Task: estimate the ωB97M-V/SMD//B3LYP-D4 result for the aqueous cleavage of the Ga-O bond of GaF2(H2O)-OGa(OH)2(H2O) (a cluster model of Ga2O3) by H3PO4 (3 further explicit waters, etchant at 1 mol/L, a path on which the metal first binds the new group) (remark: this method missed its lab check; the metal has fewer neighbors than in many solids, so may react far more easily than its film; the metal may hold too few waters; ωB97M-V's barriers on metals are below measured ones; forms with a further bridge, which can be much lower, were left out).
Answer: gas-phase electronic part of the Gibbs energy barrier at 25 °C 22.4 kJ/mol, continuum solvation part of the Gibbs energy barrier at 25 °C 18.8 kJ/mol, zero-point part of the Gibbs energy barrier at 25 °C -0.8 kJ/mol, thermal enthalpy part of the Gibbs energy barrier at 25 °C -3.8 kJ/mol and entropic (-TΔS) part of the Gibbs energy barrier at 25 °C 7.0 kJ/mol